{"formula": "double perovskite AlNbO₆Sr₂", "xc": "DFT-HSE06", "formation energy from the elements [eV/atom]": -3.15}
{"formula": "Br₆LaRb₃", "sg": "C2/m, No. 12", "xc": "DFT-r2SCAN", "formation energy from the elements [eV/atom]": -2.22}
{"formula": "CrCu₃Te₄", "sg": "P4̄3m, No. 215", "xc": "optB88-vdW", "remark": "doubtful: it includes the strain energy of another functional's geometry", "formation energy from the elements [eV/atom]": -0.07}
{"formula": "TaZnGa2", "sg": "P4/mmm", "xc": "PET-OMAD-S (machine-learned potential)", "formation energy from the elements [eV/atom]": -0.14}
{"formula": "F₅KLiORbTi", "sg": "Imm2, No. 44", "xc": "SevenNet-l3i5 (machine-learned potential)", "formation energy from the elements [eV/atom]": -3.09}
{"formula": "ordered SnS₀.₂₅Se₀.₇₅", "sg": "Pmmm, No. 47", "xc": "SevenNet-0 (machine-learned potential)", "formation energy from the elements [eV/atom]": -0.43}
{"formula": "Ba₃Ge₂Se₈Sr", "sg": "Pm, No. 6", "xc": "DFT (LDA)", "remark": "doubtful: it includes the strain energy of another functional's geometry", "formation energy from the elements [eV/atom]": -1.34}
{"formula": "N₆Ta₅V", "sg": "P6̄, No. 174", "xc": "DFT (LDA)", "remark": "doubtful: it includes the strain energy of another functional's geometry", "formation energy from the elements [eV/atom]": -1.57}
{"formula": "Al₃As₂N", "sg": "I4̄m2, No. 119", "xc": "PET-OMat-S (machine-learned potential)", "formation energy from the elements [eV/atom]": -0.51}
{"formula": "ZrPd3Si2", "sg": "P6/mmm", "xc": "DFT-HSE06", "formation energy from the elements [eV/atom]": -0.67}
{"formula": "Ba₂MgO₆Se", "sg": "Fm3̄m, No. 225", "xc": "DFT-r2SCAN", "remark": "doubtful: two programs disagree under PBEsol", "formation energy from the elements [eV/atom]": -2.29}
{"formula": "AuIn₂Pt₅", "sg": "I4/mmm, No. 139", "xc": "optB88-vdW", "formation energy from the elements [eV/atom]": -0.33}
{"formula": "AgCaIn₂", "sg": "Cmcm, No. 63", "xc": "DFT-PBEsol", "formation energy from the elements [eV/atom]": -0.40}
{"formula": "LaScZn2", "sg": "P4/mmm", "xc": "DFT-r2SCAN", "formation energy from the elements [eV/atom]": -0.35}
{"formula": "KNa2BiBr6", "sg": "R3", "xc": "r2SCAN+D3(BJ)-ATM", "formation energy from the elements [eV/atom]": -1.62}
{"formula": "Al₅CoTaTi", "sg": "P4/mmm, No. 123", "xc": "DFT-PBEsol", "remark": "not the ground state", "formation energy from the elements [eV/atom]": -0.23}
{"formula": "Pb₅Si₃", "sg": "Amm2, No. 38", "xc": "r2SCAN+SOC", "formation energy from the elements [eV/atom]": 0.34}
{"formula": "AlCTi₂ MAX phase", "xc": "DFT-r2SCAN", "formation energy from the elements [eV/atom]": -0.83}
{"formula": "In3GaTe2Se2", "sg": "Cm", "xc": "MS0", "remark": "doubtful: it includes the strain energy of another functional's geometry", "formation energy from the elements [eV/atom]": -0.41}
{"formula": "I₆Rb₂Se", "sg": "Fm3̄m, No. 225", "xc": "DFT (LDA)", "remark": "doubtful: it includes the strain energy of another functional's geometry", "formation energy from the elements [eV/atom]": -1.02}
{"formula": "AsMg₂Na₂Sb", "sg": "P4mm, No. 99", "xc": "DFT-PBEsol", "formation energy from the elements [eV/atom]": -0.56}
{"formula": "Pd3Al2GaO6", "sg": "C2/m", "xc": "DFT-HSE06", "formation energy from the elements [eV/atom]": -1.88}
{"formula": "Li₃Nb₄", "sg": "P6/mmm, No. 191", "xc": "DFT-r2SCAN", "formation energy from the elements [eV/atom]": 0.43}
{"formula": "GdGe₂MgPt", "sg": "I4̄m2, No. 119", "xc": "MS-PBEl", "formation energy from the elements [eV/atom]": -0.80}
{"formula": "MgCdHg2Te4", "sg": "P3m1", "xc": "PET-OMAD-S+D3(BJ) (machine-learned potential)", "formation energy from the elements [eV/atom]": -0.27}
{"formula": "Cu₂Ir", "sg": "P3̄m1, No. 164", "xc": "DFT-r2SCAN", "formation energy from the elements [eV/atom]": 0.06}
{"formula": "NbBS", "sg": "R-3m", "xc": "r2SCAN+D3(BJ)-ATM", "formation energy from the elements [eV/atom]": -1.09}
{"formula": "Cs₃HO₄S", "sg": "P4̄3m, No. 215", "xc": "DFT-PBEsol", "formation energy from the elements [eV/atom]": -1.54}
{"formula": "Ga₂Ir₂MgY", "sg": "P3̄m1, No. 164", "xc": "DFT-r2SCAN", "formation energy from the elements [eV/atom]": -0.73}
{"formula": "As₂Cl₂O₆Ti", "sg": "P3̄, No. 147", "xc": "HSE06+D3(BJ)", "formation energy from the elements [eV/atom]": -1.63}
{"formula": "AgInS₂", "sg": "R3̄m, No. 166", "xc": "DFT-PBEsol", "formation energy from the elements [eV/atom]": -0.39}
{"formula": "CsGaTe₂", "sg": "C2, No. 5", "xc": "r2SCAN+D3(BJ)-ATM", "remark": "doubtful: it includes the strain energy of another functional's geometry", "formation energy from the elements [eV/atom]": -0.83}